Computed values

## NiSi2 (Fm-3m), Os migration by the vacancy mechanism, on Ni's site, paired with a vacancy of Ni
DFT-r2SCAN results
Bader charge on Os at the saddle point: -1.85 e
μ(Os) at the transition state: 0 Bohr magnetons
transition-state relaxation volume: 12.5 Å^3
shortest Os-Si interatomic distance at the saddle point: 2.23 Å
shortest Os-Ni interatomic distance at the saddle point: 2.66 Å

## IrAl (Pm-3m), Os migration by the vacancy mechanism, starting from Os on Al's site and a vacancy of Al, whose lowest pair has Os moved to Ir's site
DFT-r2SCAN results
Bader charge on Os at the saddle point: -2.31 e
μ(Os) at the transition state: 0 Bohr magnetons
transition-state relaxation volume: 4.3 Å^3
shortest Os-Al interatomic distance at the saddle point: 2.31 Å
shortest Os-Ir interatomic distance at the saddle point: 2.56 Å